Ru5AuGa6 [Immm], neutral gallium-site vacancy (VGa) (next to 1 Au, 6 Ga and 7 Ru), 24 atoms/cell by HISS => mean density of states in a window of roughly ±0.4 eV centred on E_F 0.339 states/eV per atom
Ti2SnN [P63/mmc], neutral titanium-site vacancy (VTi), 32 atoms/cell by HSE => mean density of states in a window of roughly ±0.4 eV centred on E_F 0.477 states/eV per atom